Compound  Space group  Case  Theory  Remark  Result
Bi3SbTe6  P2_1/m  zirconium atom occupying a bismuth lattice site (site 2 of 3), site fraction 1/12  DFT (r2SCAN)  -  substitutional energy -1.69 eV
Sr2Ag2Ga  C2/c  (100) surface plane, 10.0 Å thick  SOGGA  -  DOS within ~0.2 eV of E_F 0.644 states/eV per atom
CdO  P6_3/mmc  (11-20) surface plane, 9.6 Å thick  OFR2  -  conduction band minimum below the vacuum level 4.97 eV
Sn2Si5C6Ge  Cm  gallium atom occupying a silicon lattice site (site 2 of 5), 10% Ga doping  hybrid DFT (HSE06)  -  DOS within ~0.4 eV of E_F 0.033 states/eV per atom
La2Co2Si  R-3m  neutral lanthanum vacancy, supercell size: 35 atoms, reference: pure elements  r2SCAN+SOC  doubtful: it includes the strain energy of another functional's geometry  energy of formation 2.36 eV
Heusler FeCo2Ge  Fm-3m  As substituting for Fe, 1 in 8  DFT (PBEsol)  -  substitutional energy 1.06 eV
C14 HfFe2  P6_3/mmc  (10-10) surface plane, 4.2 Å thick  DFT (PBEsol)  -  surface energy γ 2.77 J/m^2
Pb4GeTe5  I4  (110) surface plane, 21.3 Å thick  rev-vdW-DF2  -  theoretical band gap E_g 1.00 eV